Simulation summary

Q: What does LAK give for Ba2Sr2O3 (Cmm2)?
A: The energy of mixing from Ba4O3 and Sr4O3 in the P-43m structure is 10.25 meV/atom.